gurimite (barium orthovanadate), substitutional N impurity at the O site (N_O), multiplicity 6, Wyckoff letter c, fractional position 0, 0, 0.33 by HSE06 (remark: further charges may be stable) => (+3/+2) CTL above the VBM 1.77 eV, (+3/+2) CTL below the CBM 3.61 eV, (+2/+1) CTL above the VBM 1.89 eV, (+2/+1) CTL below the CBM 3.49 eV, (+1/−1) CTL above the VBM 2.41 eV, (+1/−1) CTL below the CBM 2.98 eV
ErMn2 (P6_3/mmc), (10-11) slab, outermost layer Mn, subsurface Mn and ErMn by r2SCAN => electron work function 3.5 eV
BaAg2MnV2O8 (P-3), (10-10) slab, outermost layer O (out of AgVO2), subsurface AgVO (out of AgVO2) and O by r2SCAN+U => Δz of surface O (positive away from the slab center) -0.67 Å
delafossite CuAlO2 (R-3m), (11-20) surface, ending in CuAlO2 over CuAlO2, from the bulk band edges by HSE06 => E_vac − E_CBM 1.9 eV